Calculated properties

[DFT (r2SCAN)] monoclinic hafnia (space group P2₁/c), Hᵢ–Si_Hf center, charge -1, C1 symmetry, local vibrational mode: the 4th highest of 6, a bend or wag of H across its bond to Si (remark: its lab check passed, but had no case like this): harmonic vibrational frequency = 919 cm-1, harmonic wavenumber for ²⁸Si → ³⁰Si isotopic substitution at the Si atom of the defect = 913 cm-1, harmonic LVM frequency with one ¹⁶O located 1.63 Å from the defect Si replaced by ¹⁸O = 916 cm-1
[r2SCAN+rVV10] layered hexagonal GaN alloyed with Mg and Nb (16.7% and 8.33% of the cation sublattice, respectively), flat layers imposed, relaxed lattice parameters and positions (zero stress), one Ga₃₆Mg₈Nb₄N₄₈ SQS, no configurational averaging (remark: not checked against measurements): ΔE relative to wurtzite = 315.7 meV per formula unit
[RPBE] hcp titanium, point defect Cd_Ti (remark: the same calculation in PBEsol missed its lab check): relaxation volume ΔV_rel = 3.2 Å3, formation energy sensitivity to equibiaxial tensile strain in the (001) plane, ∂E_form/∂ε = 2 meV/%, formation energy change per unit tensile strain under [100] uniaxial stress = 1 meV/%
[r2SCAN-D4/SMD//B3LYP-D4] OH⁻ attack on a GaCl₂(H₂O)-AsH₂ cluster representing GaAs with Ga–As bond rupture in aqueous medium, 1 M etchant, +3 explicit H2O, hydrolytic cleavage (remark: this method missed its lab check; includes the metal's uptake of water; the metal may hold too few waters): Gibbs free energy of association of the separated reactants into the reactant complex at 25 °C = -62.1 kJ/mol, Gibbs energy of the first transition state relative to the separated reactants (Ga-As breaks, 25 °C) = 40.4 kJ/mol, Gibbs energy of the intermediate relative to the separated reactants (with the bond broken and no new group other than water on the metal, 25 °C) = 11.6 kJ/mol, ΔGPC relative to isolated reactants (T = 25 °C) = -57.6 kJ/mol
[DFT (r2SCAN)] InGaZnO₄ in the amorphous phase, O atom (bonded to 1 In and 2 Ga; 3.16 Å from the defect) at an O vacancy holding one H (charge -1; as H on metal; the missing O was bonded to 3 In and 1 Ga; nearest metals In at 2.1 Å, In at 2.3 Å, Ga at 2.4 Å, In at 2.6 Å and Ga at 3.7 Å) (remark: such values missed their lab check; a learned potential made the glass; metals trap two of the electrons, and in HSE06 such forms are almost never as stable as charge +1): electric quadrupole coupling constant C_Q of the O-17 nucleus = 5.53 MHz, η (EFG) = 0.56
[LAK + Boltzmann transport with a constant mean free path] Heusler LuPd₂In (space group Fm3̄m), structure optimized with r2SCAN (remark: the same calculation in r2SCAN missed its lab check; the mean Hall coefficient's sign depends on the scattering that is assumed): 295 K ordinary Hall coeff. (low field, − for electrons, + for holes) = 0.864 ×10⁻¹⁰ m³/C
[r2SCAN+rVV10] antipolar Pbca phase of Hf₀.₅Zr₀.₅O₂ with 3.12% of the cations replaced by La, another 3.12% by Sc and 1.56% of the O atoms removed for charge compensation, relaxed lattice parameters and positions (zero stress), one Hf₁₅Zr₁₅LaScO₆₃ SQS, no configurational averaging (remark: not checked against measurements): energy difference from the polar Pca2_1 phase, E − E(Pca2_1) = -15.3 meV per formula unit
[rev-vdW-DF2//r2SCAN+rVV10] atomic Cl adsorbed on bare α-quartz SiO2(0001), closed by siloxane bridges, coverage 0.70 per nm² (remark: not checked against measurements): binding energy to the surface (negative if bound) = -0.24 eV, energy of adsorption from half an isolated Cl₂ molecule = 1.17 eV
[DFT (LDA)] wurtzite AlN with Be on 16.7% of the cation sites and Ti on 16.7% of the cation sites, stress-free, one quasi-random Al32Be8Ti8N48 cell, single domain (remark: not checked against measurements): elastic stiffness constant C11 = 348 GPa, elastic stiffness constant C12 = 149 GPa, elastic stiffness constant C13 = 133 GPa, elastic stiffness constant C33 = 247 GPa, elastic stiffness constant C44 = 108 GPa
[HSE06-D3(BJ)//r2SCAN+rVV10] glassy HfF₄, reaction HfCl3* + F* + HCl(g) → HfCl4* + HF(g) at a top Hf atom (originally bonded to 6 F), periodic surface cell, 1.39 nm² in area (remark: not checked against measurements; a state may be metastable; one site of one small amorphous model): reaction energy of the ligand's uptake = 0.69 eV
[r2SCAN ΔSCF on r2SCAN+rVV10 geometries] adsorbate-free Ru(0001), C atom (bonded to 3 C and Ru; one of 2 alike) of intact adsorbed Ru(EtCp)2, coverage = 0.99/nm2 (remark: its lab check passed, but had no case like this; at best metastable, as a reacted form is lower; the hole is probably overscreened in this small cell; a charge-transfer final state, so the main line may lie higher): C 1s BE (vs. EF, one-point calibration to experiment) = 285.36 eV
[rev-vdW-DF2 with HSE06 band edges] α-aluminum oxide (space group R3̄c), point defect Cᵢ, chemical potentials referenced to the elemental phases (remark: a lower state may be missing; not checked against measurements): formation energy with the Fermi level at midgap = 8.08 eV, most stable charge state with the Fermi level at midgap = 2 e
[RPBE//r2SCAN+rVV10] GaF3(01-12) at its sixfold site, reaction Ga* + 3 F* + CH4(g) → Ga vacancy + GaF2(CH3)(g) + HF(g) at a top Ga atom (originally bonded to 6 F), 2.01 nm² cell (remark: r2SCAN+rVV10 missed its lab check on which materials etch): overall ΔE per removed atom = 2.55 eV
[r2SCAN+rVV10 with HSE06 band edges] 2H-tungsten disulphide (space group P6₃/mmc), point defect Alᵢ, chemical potentials referenced to the elemental phases (remark: a lower state may be missing; not checked against measurements): formation energy with the Fermi level at midgap = 2.09 eV, most stable charge state with the Fermi level at midgap = 1 e
[r2SCAN+rVV10] substitutional N atom occupying the O site at the (112̄0) wall between 180° domains in R3c LiNbO₃, Y domain wall, defect in charge state -1 at fractional (0.625, 0.875, 0.25) of the non-polar rhombohedral parent cell, 82 Å² of wall area per defect (remark: not checked against measurements): pristine-wall migration barrier for the same area of wall = 0.212 eV
[DFT (r2SCAN)] amorphous In-Ga-O with In:Ga = 1:1, O atom (neighbours Ga at 1.84 Å (which has 4 O), Ga at 1.88 Å (5 O), In at 2.24 Å (5 O); 3.86 Å from the defect) at an O vacancy (charge +2; the missing O was bonded to 2 In and 1 Ga; nearest metals In at 2.1 Å, In at 2.7 Å, Ga at 3.0 Å, Ga at 3.1 Å and Ga at 3.2 Å) (remark: such values missed their lab check; a learned potential made the glass; includes a lasting rearrangement of the glass): electric quadrupole coupling constant C_Q of the O-17 nucleus = -3.72 MHz, η (EFG) = 0.60
[rev-vdW-DF2] BH₂OH(a) → BHOH(a) + H(a) on the Mo(111) facet: B-H bond length in the transition state (breaking bond) = 1.72 Å, ν‡ (magnitude of the imaginary frequency, fixed slab) = 559 cm-1, total net Bader charge of the adsorbed species in the TS geometry = -0.76 e, ZPVE correction to the forward barrier height = -0.08 eV
[DFT (r2SCAN)] amorphous Ga-Zn-O with Ga:Zn = 1:1, 36 Ga atoms, melt-quench model no. 1, without defects (remark: not checked against measurements; a learned potential made the glass): std dev of initial-state ΔBE(Ga 1s) over atomic sites = 0.25 eV, minimum initial-state ΔBE(Ga 1s) referenced to the average BE = -0.53 eV, highest initial-state Ga 1s binding energy minus the mean for the same atoms = 0.57 eV
[DFT (r2SCAN)] 4H-SiC (space group P63mc), interstitial H next to interstitial O, 4H polytype, charge +1, Cs symmetry, atom: the defect's O, with 1 C and 2 Si as neighbours: on-site force constant along the stiffest axis (all other atoms fixed) = 45.5 eV/Å², middle eigenvalue of the on-site force-constant matrix with all other atoms held fixed = 26.8 eV/Å², self-force constant along the softest principal axis with the rest of the lattice frozen = 5.85 eV/Å²
[DFT (r2SCAN)] amorphous indium gallium zinc oxide with an atomic ratio of In:Ga:Zn = 4:1:1, In atom (neighbours O at 2.11, 2.11, 2.12, 2.14 and 2.22 Å; nearest metal In at 3.25 Å; 2.69 Å from the defect) at interstitial H (charge 0; as H on metal; nearest metals Zn at 1.7 Å, In at 2.5 Å, In at 2.7 Å, Zn at 2.9 Å and In at 3.1 Å) (remark: a learned potential made the glass; the structure isn't a minimum in HSE06; this method's Ga and In couplings were 30 to 70% too small in two measured radicals; the isotropic part lacks core polarization; this form is never the stable one in HSE06): ¹¹⁵In isotropic hyperfine coupling constant = -68.1 MHz, weakest principal hyperfine coupling to the indium-115 nucleus = -66.2 MHz, intermediate-magnitude principal value of the ¹¹⁵In hyperfine tensor = -67.6 MHz, principal value of A(¹¹⁵In) with the largest magnitude = -70.6 MHz
[DFT (PBEsol)] wurtzite-structure AlN containing 16.7 at.% zinc and 16.7 at.% silicon relative to total cations, relaxed lattice parameters and positions (zero stress), one Al₃₂Zn₈Si₈N₄₈ SQS, no configurational averaging: open-circuit LA velocity along c, vL^D = 10.02 km/s
[r2SCAN + transition-state theory] single H trapped at an O vacancy in amorphous In–Zn–O with an In:Zn cation ratio of 1:2, site average (remark: a learned potential made the glass; not checked against measurements; in r2SCAN it would probably ionise first at some sites): order of magnitude (log10) of the per-second rate of the lowest-barrier hop from H on metal to hydroxyl at 100 °C, charge +1 = -2.5, order of magnitude (log10) of the per-second rate of the lowest-barrier hop from H on metal to hydroxyl at 250 °C, charge +1 = 1.9, order of magnitude (log10) of the per-second rate of the lowest-barrier hop from H on metal to hydroxyl at 400 °C, charge +1 = 4.5
[DFT (r2SCAN)] amorphous indium gallium zinc oxide with an atomic ratio of In:Ga:Zn = 2:1:2, O atom (bonded to 2 In and 1 Zn; 3.31 Å from the defect) at interstitial H (charge -1; as a hydroxyl; nearest metals In at 2.6 Å, Zn at 2.7 Å, In at 2.7 Å, In at 2.7 Å and In at 2.8 Å) (remark: not checked against measurements; a learned potential made the glass; it may ionize in a larger cell; metals trap two of the electrons, and in HSE06 such forms are almost never as stable as charge +1; includes a lasting rearrangement of the glass; without the cell's charged background, about 0.2 eV higher per unit of positive charge; with the core hole its sign may differ): O 1s binding energy shift in the initial-state approximation, relative to the O mean in the pristine film = -0.23 eV, defect-induced initial-state shift in the O 1s binding energy of the same atom = 0.00 eV
[B2GP-PLYP-D3(BJ)//ωB97X-D3(BJ)] gas-phase dissociative electron attachment e⁻ + Si(CH2Ph)(OMe)3 → Si(CH2Ph)(OMe)2 + OCH3⁻ (remark: not checked against measurements): thermochemical threshold Eth(0 K) = 3.72 eV